Computed values

[r²SCAN] Ca3Ir2Ge4 (space group C2/m): shear modulus G = 42.8 GPa, E = 108 GPa, Poisson's ratio σ = 0.27, crystallographic density Dx = 7.10 g/cm3, bulk modulus B = 75.9 GPa, Ranganathan–Ostoja-Starzewski anisotropy index = 0.79
[r²SCAN] La4Ga3Ge (space group Pmm2): shear modulus G = 31.4 GPa, E = 78.6 GPa, Poisson's ratio σ = 0.25, crystallographic density Dx = 6.24 g/cm3, bulk modulus B = 52.9 GPa, Ranganathan–Ostoja-Starzewski anisotropy index = 0.44